Simulation summary

PET-MAD-S 1.6 (machine-learned potential) run on HfTiIr2Si4 [Pm, monoclinic] finished: lowest ω_opt(Γ) (< 0 if imaginary) = 55.25 cm-1